r²SCAN gives the (0001) surface of Pb5Sn4Te10 (R-3m) a surface energy σ of 0.09 J m⁻².
r²SCAN+D4 gives ClNbO$_2$ (P2$_1$/m, No. 11) a ΔH$_f$ of -2.52 eV per atom.
r²SCAN+rVV10 gives rocksalt ClTl (Fm$\bar{3}$m, No. 225) a ΔH$_f$ of -1.18 eV per atom. In experiments on ClTl (Pm-3m), the formation enthalpy is -204.1 kJ/mol, or -1.058 eV/atom (298 K).
PBEsol against the same mixture predicts that B$_2$ErOs$_3$ (P6/mmm, No. 191) (compare: mixture) has a ΔE vs. competing-phase mixture (PBEsol) of 19 meV per atom.
r²SCAN predicts that RhGeAs (P21/c) has a crystal density of 8.20 g/cm3, a cohesive energy of 4.49 eV per atom and a total DOS at the Fermi energy of 0.255 per eV per atom.
r²SCAN gives Lu$_5$Pt$_2$Sb (I4/mcm, No. 140) a ΔH$_f$ of -1.08 eV per atom.
r²SCAN predicts that H$_{\mathrm{i}}$ in BaGdPt$_2$ (Pmn2$_1$, No. 31) (remark: sensitive to the k-mesh) has an interstitial hydrogen binding energy of 0.24 eV.
r²SCAN gives Ba3Sb2O3 (R-3) a theoretical E$_g$ of 0.93 eV.
r²SCAN (on a learned potential's structures, which DFT didn't relax again where its forces were small, with any size correction from that potential's own relaxations) predicts that NNa$_3$O$_3$ (P$\bar{4}$2$_1$m, No. 113) has an E$_m$(V_Na) of 0.43 eV.
HSE (25% exact exchange in Si, 33% in Ge) defect energies in mass action predicts that silicon containing 10^18.6 boron atoms per cm³ and grown at 1150 °C (remark: an upper limit) has a log₁₀ of the concentration of compensating charges in cm⁻³ of 12.
r²SCAN gives 2H-SiC (P63mc) a modulus of rigidity of 201 GPa and a tensile modulus of 466 GPa. In the lab, SiC (phase not stated) shows a shear modulus of 183 GPa (ceramic, pressureless sintered, density 3163 kg/m3). In the lab, SiC (α (6H), P63mc) shows a Young's modulus of 450 GPa.
GGA-PBE predicts that AsBaMg (P4/nmm, No. 129) has a magnetization M of 0.00 μB per atom.
GGA-PBE predicts that BaPtSr (F$\bar{4}$3m, No. 216) has a volume of 36.4 A^3/atom.
Our DFT code (rVV10) predicts that crystalline InY[Ir(CN)$_6$]2 has a bulk modulus of elasticity of 31.4 GPa, a binding energy E$_b$ of adsorbed H$_2$O of 44.5 kJ/mol and a ρ$_{calc}$ of 2.31 g/cm3.
r²SCAN predicts that BaNiSi (Pnma, No. 62) has a theoretical E$_g$ of 0.00 eV.
r²SCAN+rVV10 predicts that Al$_2$N$_2$Ti$_3$(10$\bar{1}$7) surface (R$\bar{3}$m, No. 166) has a surface energy σ of 1.55 J m⁻².
Our DFT code (PBEsol) gives Si: the Si(001) surface with 1 B, 1 C, 1 Si and 1 H added, structure 83571d an energy change from the start of 0.19 eV.
r²SCAN+rVV10 gives Rh$_3$Si$_2$Th (P6/mmm, No. 191) a volume of 16.3 A^3/atom.
r²SCAN+rVV10 predicts that F$_2$Hg$_3$Se$_2$ (I2$_1$3, No. 199) has a ΔH$_f$ of -0.91 eV per atom.
r²SCAN+rVV10 predicts that anhydrite II (CaO$_4$S) has a crystal density of 3.02 g/cm3, an energy above the lowest-energy combination of other phases of -272 meV per atom and a cohesive energy of 5.23 eV per atom. Experiment gives it a density of 2.96 g/cm³ (CaO4S II (anhydrite)) and a cohesive energy of 2887.8 kJ/mol (298 K, standard enthalpy of atomisation).
HSE gives Na2PO3 (C2/m) a theoretical lowest direct bandgap of 6.64 eV.
HSE predicts that BeF$_6$Ni (R$\bar{3}$, No. 148) has a theoretical lowest direct bandgap of 3.71 eV.
r²SCAN predicts that ThCl4 (I41/a) has a theoretical E$_g$ of 4.16 eV.
r²SCAN-D4 gives the pyrazine-bridged coordination polymer [Ni(ZrF$_6$)(C4H4N2)2] strained by +2% a Xe binding energy of 33.2 kJ/mol.
r²SCAN gives O$_7$P$_2$Si (P6$_3$/m, No. 176) a hole polaron level depth (ε$_{pol}$ − E$_{VBM}$) of 2.51 eV and a self-trapping energy E$_{ST}$ of a hole of 0.85 eV.
r²SCAN predicts that BaPt$_2$Y (Pmmn, No. 59) has a theoretical E$_g$ of 0.00 eV.
r²SCAN gives C$_2$LaRu$_2$ (Fddd, No. 70) a crystal density of 8.59 g/cm3, an energy above the lowest-energy combination of other phases of 40 meV per atom, a cohesive energy of 6.55 eV per atom and a total DOS at the Fermi energy of 0.51 per eV per atom.
r²SCAN gives BaSc$_2$Sn$_2$ (I4/mmm, No. 139) a crystal density of 4.93 g/cm3, an energy above the lowest-energy combination of other phases of 88 meV per atom, a cohesive energy of 4.01 eV per atom and a total DOS at the Fermi energy of 0.20 per eV per atom.
VASP (LDA) predicts that knock-on displacement of Si in Ge (ε = +2%) has a minimum recoil energy for displacement of 6.35 eV, an energy barrier for return of 0.362 eV and a relaxation volume Ω$_{rel}$ of the pair of -0.176 Å^3.
r²SCAN predicts that AlCOSc (R$\bar{3}$m, No. 166) has a ΔH$_f$ of -1.92 eV per atom.
r²SCAN+rVV10 predicts that CuO$_3$Ta (R$\bar{3}$c, No. 167) has a crystal density of 8.90 g/cm3, an energy above the lowest-energy combination of other phases of 74 meV per atom and a cohesive energy of 6.48 eV per atom.
r²SCAN predicts that CsNbS$_4$Ta (Pm, No. 6) has a volume of 24.8 A^3/atom.